First-principles data

formula, system, functional, remark, result
elementary step CH2C(CH2)NH2* + * → CH2C(CH2)NH* + H* on CoSi2(111) with Si termination, -, optB88-vdW//rev-vdW-DF2, not checked against measurements, ΔE_rxn (species adsorbed separately) -0.12 eV
gaseous ZnH(SMe), name: hydrido(methanethiolato)zinc, ωB97M-V//ωB97X-D3(BJ), -, energy change of the cation on relaxation from the neutral geometry -0.13 eV
pristine Mo(110), "adsorbed product of the step AlMe2* → AlMe* + Me* (earlier: AlMe3 monomer dissociates at its bond to Me), coverage = 0.89/nm2", r2SCAN on r2SCAN+rVV10 geometries, the product may have lower forms, adsorbate-modified work function 4.15 eV
fluorinated α-Al2O3(0001) with 10.2×10¹⁴ F/cm², "top Al atom (originally bonded to 3 F and 3 O) carrying 3 I (the surface has 3 F fewer), rebuilt surface geometry, in-plane cell area 1.37 nm²", r2SCAN+rVV10, "a state may be metastable; the starting site has a lower form; the surface has many rebuilt forms, and lower ones may exist", Bader charge q of the aluminum atom 2.42 e; total Bader charge of the ligands -2.14 e; outward displacement of the Al atom 0.02 Å; bond length from the Al atom to its nearest bonded surface atom 1.89 Å; no. of Al-surface bonds left 3